## Sr6ZrO8 in Fm-3m, cubic
DD-RSH-CAM with spin-orbit coupling results
calculated smallest vertical gap relative to the band gap E_g, both from DD-RSH-CAM: 0.01 eV

## TlAlSiO4 in Pnma, orthorhombic
DD-RSH-CAM with spin-orbit coupling results
calculated smallest vertical gap relative to the band gap E_g, both from DD-RSH-CAM: 0.06 eV

## pyrochlore Bi2Ti2O7
DD-RSH-CAM with spin-orbit coupling results
calculated smallest vertical gap relative to the band gap E_g, both from DD-RSH-CAM: 0.00 eV

## Rb2TeS2 in Cmc21, orthorhombic
DD-RSH-CAM with spin-orbit coupling results
calculated smallest vertical gap relative to the band gap E_g, both from DD-RSH-CAM: 0.05 eV